Compound; Case; Theory; Remark; Quadrupole coupling C_Q of ¹⁷O [MHz]
amorphous 1:4:1 indium-gallium-zinc oxide; "O atom (bonded to 2 Ga and 1 Zn; 2.64 Å from the defect) at an O vacancy (charge +2; the missing O was bonded to 3 Ga; nearest metals Ga at 2.0 Å, Ga at 2.1 Å, Ga at 2.2 Å, Ga at 2.9 Å and Ga at 3.5 Å)"; HSE06 on r2SCAN geometries; "such values missed their lab check; a learned potential made the glass; includes a lasting rearrangement of the glass"; 5.63